Calculated properties

crystal; space group; system; theory; average outward displacement of the defect's nearest neighbors [Å]; maximum atomic displacement in the host lattice [Å]
Fe5Pt2Ni; Pbam; neutral Ni vacancy, 32-atom cell; r2SCAN; -0.022; 0.081